DFT results

- Pt on Si's site near the interface of pseudomorphic Si0.75Ge0.25 on Si(001), 2.1-Å depth into Si₀.₇₅Ge₀.₂₅ relative to interface 1, bonded to 4 Si atoms: DFT-HSE06 (remark: one site in one model; this method missed its lab check) one third of the trace of the 195Pt hyperfine tensor A, atom with the most spin, charge state +1 -317.6 MHz